Compound & System & Method & Remark & Result \\
\hline
a free-standing (100) film of 6 cation layers cut from polar orthorhombic (Pca21) ZrO2 & polar axis c, 1×2 cell, bare, doped with 1 Al for Zr and 1 interstitial H per 51 Å² cell, dopants in the second cation layer & r2SCAN on r2SCAN+rVV10 geometries & the same calculation in r2SCAN+rVV10 missed its lab check; the doped film is only metastable; the doped film is only metastable with the dopants in the middle & Al segregation energy with respect to the middle of the slab (negative values favor segregation) -0.246 eV per Al \\
entrance-channel complex for gas-phase formation of Rh(SiH₂Cl)(PF₃)₂ from RhCl(PF₃)₂ and SiH₂ by insertion & S = 0 & PW6B95-D3(BJ)//ωB97X-D3(BJ) & not checked against measurements & relative enthalpy ΔH at 298 K (isolated reactants taken as zero) -230.2 kJ/mol \\
*SiH₃N(CH₃)₂ → *SiH₂N(CH₃)₂ + *H on t-MoSi₂(112) (tetragonal phase, Si-terminated) & - & rev-vdW-DF2 & the saddle has no imaginary mode on a rigid slab & d(Si–H) at the transition state for the bond being cleaved 1.68 Å; total net Bader charge of the adsorbed species in the TS geometry -0.49 e; ZPVE correction to the forward barrier height -0.08 eV \\
polar orthorhombic (Pca21) ZrO₂ with Y on 3.12% of the cation sites and Ta on 3.12% of the cation sites & zero pressure, single Zr₃₀YTaO₆₄ SQS realization, lowest switching path found with all atoms free to move independently, 32 f.u. & HSE06 on r2SCAN+rVV10 geometries & - & computed electronic band gap (at the transition state) 5.53 eV \\